Computed values

crystal & functional & remark & log10 k$_{des}$(200 °C) in s⁻¹ & log10 k$_{des}$(300 °C) in s⁻¹ & log10 k$_{des}$(400 °C) in s⁻¹ \\
\hline
SiCl(CH$_{3}$)$_{3}$ adsorbate on Mo(110) & detailed balance with unit sticking on optB88-vdW//rev-vdW-DF2 & the same calculation in rev-vdW-DF2 missed its lab check on binding energies & 8.3 & 9.5 & 10.4 \\